Simulation summary

1. PbBe4TiO7 (space group P63mc): an optimally tuned hybrid (PBE-based, with a spin-orbit correction) computed E_g^dir − E_g (optimally tuned hybrid) 0.01 eV
2. Cs3NbTe4 (space group Pnma): an optimally tuned hybrid (PBE-based, with a spin-orbit correction) computed E_g^dir − E_g (optimally tuned hybrid) 0.00 eV
3. Ag2HgSI2 (space group Cmc21): an optimally tuned hybrid (PBE-based, with a spin-orbit correction) computed E_g^dir − E_g (optimally tuned hybrid) 0.02 eV
4. ordered Mg0.25Zn0.75O (space group P63mc): an optimally tuned hybrid (PBE-based, with a spin-orbit correction) computed E_g^dir − E_g (optimally tuned hybrid) 0.00 eV
5. MgCd3S4 (space group Pmn21): an optimally tuned hybrid (PBE-based, with a spin-orbit correction) computed E_g^dir − E_g (optimally tuned hybrid) 0.00 eV
6. Na2LiBiO4 (space group P2/c): an optimally tuned hybrid (PBE-based, with a spin-orbit correction) computed E_g^dir − E_g (optimally tuned hybrid) 0.24 eV
7. AgInSnSe2S2 (space group Imma): an optimally tuned hybrid (PBE-based, with a spin-orbit correction) computed E_g^dir − E_g (optimally tuned hybrid) 0.01 eV
8. LiAlSi2As4 (space group I-4): an optimally tuned hybrid (PBE-based, with a spin-orbit correction) computed E_g^dir − E_g (optimally tuned hybrid) 0.00 eV
9. Zn2InAsTe2 (space group P3m1): an optimally tuned hybrid (PBE-based, with a spin-orbit correction) computed E_g^dir − E_g (optimally tuned hybrid) 0.00 eV
10. BaCu2SnS4 (space group C2221): an optimally tuned hybrid (PBE-based, with a spin-orbit correction) computed E_g^dir − E_g (optimally tuned hybrid) 0.09 eV
11. BaSr2BiI3 (space group P3121): an optimally tuned hybrid (PBE-based, with a spin-orbit correction) computed E_g^dir − E_g (optimally tuned hybrid) 0.00 eV
12. Hg3BeS4 (space group I-42m): an optimally tuned hybrid (PBE-based, with a spin-orbit correction) computed E_g^dir − E_g (optimally tuned hybrid) 0.00 eV
13. Mg2SiO4 (magnesium orthosilicate) (space group Fd-3m): an optimally tuned hybrid (PBE-based) computed E_g^dir − E_g (optimally tuned hybrid) 0.02 eV, SR exact-exchange weight from optimal tuning 35.3 %, Wannier function spread (tuning orbital) 0.85 Å²
14. Li2SiTeSe2 (space group Cmc21): an optimally tuned hybrid (PBE-based, with a spin-orbit correction) computed E_g^dir − E_g (optimally tuned hybrid) 0.25 eV
15. CaTa2O4 (space group Pmm2): an optimally tuned hybrid (PBE-based, with a spin-orbit correction) computed E_g^dir − E_g (optimally tuned hybrid) 0.43 eV
16. Ca2CuAlO3S (space group P4/nmm): an optimally tuned hybrid (PBE-based, with a spin-orbit correction) computed E_g^dir − E_g (optimally tuned hybrid) 0.00 eV